DFT results

LAK on r²SCAN geometries run on low-density amorphous InGaZnO4 (4.75 g/cm³), Zn atom (bonded to 3 O; 3.69 Å from the defect) at interstitial H (charge -1; as a hydroxyl; nearest metals Ga at 2.3 Å, Zn at 2.4 Å, In at 2.6 Å, Zn at 2.9 Å and In at 3.0 Å) (remark: such values missed their lab check; a learned potential made the glass; metals trap two of the electrons, and in HSE06 such forms are almost never as stable as charge +1) finished: nuclear quadrupole coupling constant C_Q of ⁶⁷Zn = 49.5 MHz
r²SCAN + transition-state theory with a kT/h prefactor run on a regular O atom near the interface of amorphous SiO2 on amorphous InGaZnO4, 5.6 Å into the amorphous SiO2 from interface 1, total charge +1, reaction: O-H → H on another O, sought towards the channel's middle (remark: one path at one site in one model; the products have a lower arrangement; not checked against measurements) finished: log10 k_r (s⁻¹, ZPE-corrected, T = 125 °C) = 7.1, log10 k_r (s⁻¹, ZPE-corrected, T = 400 °C) = 9.7
scalar-relativistic r²SCAN run on an isolated pair of neutral V and Bi atoms, lowest electronic state found, spin-unrestricted finished: expectation value of S² at a separation of 0.3 Å = 2.00, expectation value of S² at a separation of 0.35 Å = 0.00, expectation value of S² at a separation of 0.4 Å = 0.00, expectation value of S² at a separation of 0.45 Å = 0.12, expectation value of S² at a separation of 0.5 Å = 0.31, expectation value of S² at a separation of 0.6 Å = 0.00
CCSD(T) with measured sublimation enthalpies and rev-vdW-DF2's formation energy of the solid run on reaction 2 Ru(dmbd)(CO)3(g) + 9 SiH2Cl2(g) → Ru2Si3(s) + 6 SiHCl3(g) + 4 CH3CCH(g) + 6 CO(g) + 8 H2(g), dmbd: 2,3-dimethylbutadiene finished: ΔH(298 K) of reaction = 6.44 eV
ωB97M-V//ωB97X-D3(BJ) run on gas-phase dissociative electron attachment e⁻ + SeEtCl → SeEt + Cl⁻ (remark: not checked against measurements) finished: thermodynamic threshold (T = 0 K) = -0.91 eV
DFT-r2SCAN run on GaAs (F-43m), ordered alloy with B on 1 of 8 Ga sites, neutral Ga7BAs8 cell of symmetry F-43m, in shear on (111) along [11-2], other stresses relaxed finished: length of the most stretched Ga–As bond at 38.5% shear strain = 2.759 Å, length of the most stretched Ga–As bond at 42% shear strain = 2.817 Å
DFT-r2SCAN run on In-Ga-Zn oxide (amorphous, 2:3:1 metal atomic ratio), Ga atom (bonded to 4 O; 3.35 Å from the defect) at interstitial H (charge -1; as a hydroxyl; nearest metals Zn at 2.5 Å, Ga at 2.5 Å, Ga at 2.6 Å, Ga at 2.8 Å and Ga at 3.2 Å) (remark: such values missed their lab check; a learned potential made the glass; metals trap two of the electrons, and in HSE06 such forms are almost never as stable as charge +1) finished: ⁷¹Ga C_Q = 15.2 MHz, EFG tensor asymmetry = 0.34
r²SCAN+rVV10 run on a-Al2O3 with an OH site density of 7.2 sites/nm², reaction O-H* + PH2(tBu) → O-PH2* + isobutane (PH2(tBu) = (tert-butyl)phosphine), cell footprint 1.11 nm² (remark: one patch of a glass that a learned potential made; other bonds change too; the slab has a lower form) finished: Bader charge of the reacting O atom at the transition state = -1.46 e, Bader charge of the reacting H atom at the transition state = 0.58 e, Bader charge of the reacting P atom at the transition state = 1.53 e, Bader charge of the reacting C atom at the transition state = -0.20 e
r²SCAN ΔSCF on r²SCAN+rVV10 geometries run on Ir(111), with a quarter layer of O in fcc hollows (2×2), C atom (in C4H10Al; bonded to 2 H, C and Al, and to Ir of the surface) of reacted AlEt3 (split into C4H10Al (on Ir and O) and C2H5 (on O)), coverage 0.98 per nm² (remark: its lab check passed, but had no case like this; other products may be lower) finished: C 1s core-level binding energy relative to E_F (calibrated against one experimental peak) = 283.74 eV
transition-state theory on HSE06-D3(BJ)//r²SCAN+rVV10 run on bare (001) surface of monoclinic HfO2, etch step *Hf + *OH + HF(g) → *Hf-F + H2O(g) (HF turning OH into H2O; once the site has reacted with 1 HF), simulation cell with a 1.06 nm² cross-section parallel to the surface (remark: not checked against measurements; a lower path may exist; the products lie above the transition state; the surface is metastable, as it has a lower form) finished: log10 r (r in s⁻¹ per free site) from the gas phase at 1 Torr, 250 °C = 2.8, log10 r (r in s⁻¹ per free site) from the gas phase at 1 Torr, 600 °C = 2.7, log10 of the kinetic constant in s⁻¹ for the adsorbed molecule passing over the barrier at 25 °C = 2.3, log10 of the kinetic constant in s⁻¹ for the adsorbed molecule passing over the barrier at 250 °C = 6.8, log10 of the kinetic constant in s⁻¹ for the adsorbed molecule passing over the barrier at 600 °C = 9.3
DFT-PBEsol run on β-Si3N4(0001) with NH2 and NH coverages of 6.0 and 6.0 nm⁻², band of the C-H stretch of CH3 bonded to N (the highest in wavenumber of 3 such; 3 modes per cell) at the reacting site after the step N-H* + Hf(NMe2)4 → N-Hf(NMe2)3* + HNMe2, cell covering 1.5 square nanometres (remark: such values missed their lab check in r2SCAN+rVV10; the product may have lower forms) finished: intensity-weighted ⟨ν̃_harm⟩ = 3007 cm^-1
CCSD(T)//ωB97X-D3(BJ) run on the gas-phase dissociative ionization e⁻ + ZnEt(vinyl) → ZnEt + C2H3⁺ + 2 e⁻ (remark: not checked against measurements) finished: thermodynamic threshold (T = 0 K) = 12.14 eV
r²SCAN on r²SCAN+rVV10 geometries run on pristine NiAl (110) facet, C atom (in a molecule with no bond to the surface; bonded to 3 H and C; one of 2 alike) of intact adsorbed Ru(EtCp)2, at a coverage of 1.08/nm² (remark: the hole is probably overscreened in this small cell) finished: q_Bader(C) with the core hole (hole charge included) = -1.12 e, increase in the adsorbate's Bader electron population with the core hole (an overestimate of the charge transfer) = 0.26
PBE0-D3(BJ)//ωB97X-D3(BJ) run on Ga(OAc)(g) + e⁻ → Ga(g) + OAc⁻(g) (remark: not checked against measurements) finished: thermodynamic threshold (T = 0 K) = 1.50 eV
ωB97M-V/C-PCM//B3LYP-D4 run on aqueous cleavage of the Si-O bond of SiF-O at a corner of the cage Si4O6, whose other corners bear H (a cluster model of SiO2) by water, pure water, 3 explicit water molecules added, via the associative pathway (remark: this method missed its lab check; the change with temperature is unreliable) finished: per-bond log10 TST rate (rate in s⁻¹) in water alone at T = 80 °C = 6.2, per-bond log10 TST rate (rate in s⁻¹) in water alone at T = 160 °C = 5.8
r²SCAN+rVV10 run on one Sn atom on suspended single-layer 1H-MoS2 containing one Mo vacancy, at the global energy minimum (remark: the spin state depends on the k-mesh) finished: site-projected moment of Sn (Hirshfeld scheme) = 0.07 μ_B, total spin moment of the cell = 2 μ_B
r²SCAN+rVV10 run on Ce-substituted Pca2₁ HfO2, 6.25% of cation sites, (001) film, -3% biaxial strain, Hf30Ce2O64 SQS cell, single domain, axis 1 = long axis, axis 3 ∥ P (fluorite reference) finished: unrelaxed-ion elastic constant C33 = 473 GPa
DFT-PBEsol run on fcc Cu Σ3 (552)/(112) [1-10] asymmetric tilt grain boundary (remark: the same calculation in r2SCAN missed its lab check) finished: grain-boundary energy, γ_GB = 0.326 J m⁻²
DFT-r2SCAN run on β-Ga2O3 (C2/m), (H_i + V_Ga) complex, charge -2, on the Ga site with 4 O at 1.84 to 1.87 Å, the Ga site with 4 O at 1.84 to 1.87 Å and the Ga site with 4 O at 1.84 to 1.87 Å, atom: O with 3 Ga at 1.89 to 1.94 Å, 2.0 Å from the defect finished: ground-state Bader charge of O = -1.27 e, shift in the QTAIM atomic charge of O from its value in the defect-free crystal = 0.04 e
LAK with a full core hole on r²SCAN geometries run on a-InZnO (In:Zn = 1:3), mean spectrum of 8 random O atoms, no defects, quench #1, broadening = 1 eV, energy calibrated to expt. ZnO peak (remark: such values missed their lab check; a learned potential made the glass) finished: O K-edge XANES onset energy at σ = 0.25 Mb = 531.74 eV, O K-edge XAS intensity-weighted average energy (IWAE, 528–548 eV) = 538.45 eV, O K-edge absorption peak energy (single peak) = 533.8 eV
LC-ωPBE-D3(BJ)/SMD//B3LYP-D4 run on Si-Ge bond breaking by HF2⁻(aq) in SiGe modeled as a Si(GeH3)(OH)2-GeH3 cluster, no further explicit waters, etchant at 1 mol/L, associative path (remark: this method missed its lab check; the change with temperature is unreliable; with so few waters the separated reactants lie too high, so the etchant seems too reactive; ωB97M-V's barriers for Ge and SiGe are far above those from measured etch rates) finished: log10 of the reaction rate per bond in 1/s from the Eyring equation at 80 °C with 1 M etchant = 5.3
ωB97M-V/C-PCM//B3LYP-D4 run on NH3-promoted aqueous-phase hydrolysis of the Si-O linkage in the SiF3-OSiH3 cluster representing SiO2, 3 additional explicit water molecules, 1 M etchant, associative pathway, not the lowest path found (remark: this method missed its lab check) finished: Gibbs free energy of activation ΔG‡ at 25 °C for the greatest climb from the reactants or any previously reached minimum = 69.2 kJ/mol
RPBE//r²SCAN+rVV10 run on otherwise clean, 2×1-reconstructed (001) face of silicon with rebonded steps of type SB, reaction Br* + H* → HBr(g) (recombinative desorption) at two neighbouring rebonded atoms at a step's foot (Si-Br and Si-H), cell cross-section 4.73 nm² parallel to the surface (remark: not checked against measurements; a structure isn't fully relaxed; other bonds change too; the steps were kept buckled, though a level form with spins is lower in some methods) finished: ΔE to the non-interacting products (reaction energy) = 2.57 eV
LDA on PBEsol geometries run on CuAl (C2/m), randomly distributed Cu vacancies, 6.0 defects per 100 lattice sites, i.e. 12% of the Cu sublattice finished: density of states at the Fermi level = 0.22 states/(eV atom)
r²SCAN+rVV10 run on (10-14) MgCl2 surface, reaction Mg(PEt3)2* + 2 Cl* → Mg vacancy + MgCl2(PEt3)2(g) at a top Mg atom (originally bonded to 5 Cl), simulation cell with a 1.56 nm² cross-section parallel to the surface (remark: not checked against measurements; a state may be metastable) finished: desorption energy of the volatile etch product = 2.35 eV
r²SCAN+rVV10 run on amorphous phase of TiO2, reaction Ti-O + NH3 → Ti-NH2 + H-O of one molecule with one Ti-O bond, in the product structure for one 1.78 Å bond of the attacked TiO5 unit, selected for low transition-state energy, the leaving O bridging 2 Ti at an angle of 131° (remark: a learned potential made the glass; other bonds change too; the attacked bond doesn't fully break) finished: QTAIM charge of the attacked Ti center = 2.30 e, net Bader charge on the departing O = -1.24 e, net atomic charge of the molecule's N from Bader analysis = -1.33 e, net atomic charge of the transferred H from Bader analysis = 0.65 e
a collision-limit estimate on CCSD(T)//PBE0-D3(BJ) run on gas-phase reaction SeH(SH) → SeH + SH (remark: not checked against measurements) finished: upper bound on log10(k∞/s⁻¹) at 200 °C = -8.8, upper bound on log10(k∞/s⁻¹) at 300 °C = -4.4, upper bound on log10(k∞/s⁻¹) at 400 °C = -1.3
DFT (LDA) run on wurtzite Al0.67Sc0.33N with Ga on 8.33% of the cation sites, (0001) film at -1% biaxial strain, one quasi-random Al28Sc16Ga4N48 cell (remark: not checked against measurements) finished: open-circuit LA velocity along c, v_L^D = 8.46 km s⁻¹
harmonic transition-state theory on r²SCAN+rVV10//rev-vdW-DF2 run on conversion of Si2H6* and I* to SiH3SiH2* and HI* on the Si-terminated (210) facet of TiSi (unit cell with b < c < a) (remark: the same calculation in rev-vdW-DF2 missed its lab check on barriers; the barrier may be far too high, as the path may not begin at the reactant's lowest pose; only an estimate, as no saddle converged) finished: log10 of the backward rate constant in site⁻¹ s⁻¹ at 300 °C and unit coverages = 2.9
DFT-r2SCAN run on In-Ga-Zn oxide (amorphous, 5:1:6 metal atomic ratio), In atom (bonded to 4 O and 1 H; to 5 O without the defect; 2.15 Å from the defect) at an O vacancy holding one H (charge +1; as H on metal; the missing O was bonded to 2 In and 2 Zn; nearest metals Zn at 1.9 Å, In at 2.0 Å, In at 2.2 Å, Zn at 2.4 Å and Zn at 3.0 Å) (remark: not checked against measurements; a learned potential made the glass; without the cell's charged background, about 0.2 eV higher per unit of positive charge; with the core hole its sign may differ) finished: initial-state contribution to the In 1s binding energy shift from the average over In atoms in the defect-free film = 0.78 eV, ΔE_B(In 1s, initial state) with respect to the same site in the defect-free cell = 0.46 eV
DFT-HSE06 run on Bi adsorbed on free-standing monolayer 1T-SnS2 (remark: depends on the cell's size; such values missed their lab check) finished: (0/-) CTL above the VBM = 2.57 eV, (0/-) CTL below the CBM = -0.04 eV, Fermi-level position of the 0/-1 charge-state transition, with the vacuum level as zero = -4.88 eV
optB86b-vdW run on stack of α-In2Se3-type In2S3 (fourfold side down), α-In2Se3-type In2S3 (fourfold side up) and α-In2Se3-type In2S3 (fourfold side down) (bottom to top) in AbBcA BaCcB CaAbC stacking, stacking order: bottom → top, anions: uppercase (remark: not checked against measurements) finished: unit-cell parameter frozen at the single-layer value = 3.882 Å, interlayer binding energy E_b per interface = 19.42 meV/Å², potential step ΔV (upper minus lower vacuum) = -1429.1 mV, OOP 2D polarization (positive when pointing up) = -12.654 pC/m